According to r²SCAN, CdVF₄ in P2₁/c has a mass density of 5.31 g/cm^3, a ΔE vs. competing phases of 67 meV/atom, a cohesive energy of the solid of 4.29 eV per atom and a density of states at the Fermi level of 0.04 per eV per atom. According to a learned potential, harmonic, on a structure that the potential relaxed and DFT didn't, HgTlSi5As3 in P3m1 has a lowest Γ-point optical phonon frequency from a machine-learned potential (negative if imaginary) of 14 cm⁻¹, a highest Γ-point phonon frequency without LO-TO splitting (machine-learning potential) of 519 cm⁻¹, a lowest phonon frequency at cell-doubling wavevectors from a machine-learning potential (negative if imaginary) of 9 cm⁻¹, a wavenumber of the largest imaginary mode from a machine-learned force field (written as negative, 0 if absent) of 0 cm⁻¹, a maximum phonon frequency (machine-learning potential) of 519 cm⁻¹ and an average phonon frequency from a machine-learning interatomic potential of 222 cm⁻¹. According to r²SCAN, NaSrIn₈ in P4/mmm has a formation energy from the elements of -0.28 eV per atom. At the PBE level, Gd3Re2B10 in P2/m shows a mass density of 9.61 g/cm^3, a ΔE vs. competing phases of 73 meV/atom, a cohesive energy of the solid of 6.45 eV per atom and a density of states at the Fermi level of 0.22 per eV per atom.